Calculations on the gas-phase reaction Hf(NMe2)3(NiPr2) → HfH(NMe2)3 + iPrN=CMe2 with PBE0-D3(BJ) (remark: not checked against measurements; the saddle lies below the separated products) yield an activation enthalpy at 298 K (one step) of 157.5 kJ/mol and an activation entropy at 298 K and 1 bar (one step) of -20 J/(mol K).